DFT results

compound, system, method, remark, result
P diffusion in bulk Rh, -, r²SCAN, this method missed its lab check, "substitutional phosphorus energy relative to the most stable phosphorus state there 0.00 eV; substitutional phosphorus–rhodium vacancy pair energy relative to the most stable phosphorus state there 1.33 eV; interstitial or interstitialcy P defect energy, with the most stable P state there as zero 1.03 eV"
P diffusion in bulk Ru, -, r²SCAN, this method missed its lab check, "substitutional phosphorus energy relative to the most stable phosphorus state there 0.00 eV; substitutional phosphorus–ruthenium vacancy pair energy relative to the most stable phosphorus state there 2.30 eV; interstitial or interstitialcy P defect energy, with the most stable P state there as zero 3.06 eV"
P diffusion along the coincidence interface of Rh(111) with O-terminated α-quartz SiO2(0001), "matched at 13:4 surface cells, rotated by 13.9°, SiO2 strained by -1.5% and -1.5%", r²SCAN, this method missed its lab check; an idealized interface, substitutional phosphorus energy relative to the most stable phosphorus state there 0.32 eV; substitutional phosphorus–rhodium vacancy pair energy relative to the most stable phosphorus state there 0.50 eV